DFT results

crystal  symmetry  system  method  remark  result
hexagonal BN  -  beryllium-carbon pair (Be_{B}–C_{B}), at the measured lattice, charge -1, spin 1/2, about Cs symmetry, nucleus: Be with 3 N at 1.55 to 1.56 Å, part of the defect, 2.53 Å from the atom with the most spin  HSE06 hybrid DFT  -  A_iso(⁹Be) -0.16 MHz; axial component b of the beryllium-9 hyperfine tensor (A∥ = A_iso + 2b) -0.23 MHz; e²qQ/h (⁹Be) 2.38 MHz; quadrupolar asymmetry parameter ηQ 0.13; atomic spin population (Voronoi partitioning) 0.012 electrons; p-projected spin magnetization within the atom's PAW sphere 0.004 electrons
diamond (C)  -  beryllium-sulfur pair (Be_{C}–S_{C}), charge -1, spin 1/2, about Cs symmetry, nucleus: Be with 3 C at 1.61 Å and 1 S at 1.76 Å, part of the defect, 1.76 Å from the atom with the most spin  PBEsol on HSE06 geometries  -  A_iso(⁹Be) 0.76 MHz; axial component b of the beryllium-9 hyperfine tensor (A∥ = A_iso + 2b) -0.28 MHz; e²qQ/h (⁹Be) 1.70 MHz; atomic spin population (Voronoi partitioning) 0.006 electrons
wurtzite AlN  P63mc  Be on Al's site next to Li on Al's site, charge -1, spin 1, about C1 symmetry, nucleus: Be with 4 N at 1.78 to 1.84 Å, part of the defect, 1.78 Å from the atom with the most spin  PBEsol on HSE06 geometries  -  A_iso(⁹Be) 1.71 MHz; axial component b of the beryllium-9 hyperfine tensor (A∥ = A_iso + 2b) -0.41 MHz; e²qQ/h (⁹Be) 0.25 MHz; atomic spin population (Voronoi partitioning) -0.002 electrons
alpha-GaN  -  iron-beryllium pair (Fe_{Ga}–Be_{i}), charge +1, spin 2, about Cs symmetry, nucleus: Be with 3 N at 1.65 to 1.77 Å, 1 Fe at 2.24 Å and 4 Ga at 2.27 to 2.61 Å, part of the defect, 2.24 Å from the atom with the most spin  DD-PBE0 on HSE06 geometries  -  A_iso(⁹Be) 0.43 MHz; axial component b of the beryllium-9 hyperfine tensor (A∥ = A_iso + 2b) -0.80 MHz; e²qQ/h (⁹Be) 1.76 MHz; atomic spin population (Voronoi partitioning) -0.004 electrons
4H-SiC  P63mc  Be on Si's site next to Ge on Si's site, 4H polytype, charge -1, spin 1/2, on the hexagonal site of Si and the hexagonal site of Si, about C1 symmetry, nucleus: Be with 3 C at 1.83 to 1.84 Å, part of the defect, 2.23 Å from the atom with the most spin  HSE06 hybrid DFT  -  A_iso(⁹Be) 3.16 MHz; axial component b of the beryllium-9 hyperfine tensor (A∥ = A_iso + 2b) -1.46 MHz; e²qQ/h (⁹Be) 1.61 MHz; quadrupolar asymmetry parameter ηQ 0.02; atomic spin population (Voronoi partitioning) 0.053 electrons; atomic s spin population ρs (PAW sphere) -0.002 electrons
beta-Ga2O3  C2/m  Be on Ga's site next to In on Ga's site, charge +1, spin 1, on the Ga site with 4 O at a mean 1.84 Å and the Ga site with 6 O at a mean 2.00 Å, about C1 symmetry, nucleus: Be with 4 O at 1.60 to 1.76 Å, part of the defect, 1.76 Å from the atom with the most spin  r²SCAN on HSE06 geometries  -  A_iso(⁹Be) 3.28 MHz; axial component b of the beryllium-9 hyperfine tensor (A∥ = A_iso + 2b) 0.54 MHz; e²qQ/h (⁹Be) -0.81 MHz; atomic spin population (Voronoi partitioning) -0.016 electrons
monoclinic ZrO2  -  beryllium replacing zirconium, charge -1, spin 1/2, about C1 symmetry, nucleus: Be with 3 O at 1.53 to 1.57 Å and 1 Zr at 2.61 Å, part of the defect, 3.27 Å from the atom with the most spin  DD-PBE0 on HSE06 geometries  this charge is never the stable one  A_iso(⁹Be) 0.11 MHz; axial component b of the beryllium-9 hyperfine tensor (A∥ = A_iso + 2b) -0.25 MHz; e²qQ/h (⁹Be) 2.03 MHz; atomic spin population (Voronoi partitioning) 0.000 electrons